First-principles data

Compound, Symmetry, System, Theory, Lowest Γ-point phonon frequency excluding acoustic modes (imaginary reported as negative) [1/cm]
ScPtAu, #107, -, PET-OMat-S (machine-learned potential), 79.37
AuZn2AlTe4, #121, at the lattice parameters of AgZn2AlTe4, HSE06 hybrid DFT, 36.75